DFT results

SrCuScTe3 in Cmcm / r2SCAN+rVV10 / electron band mass: 0.64 mₑ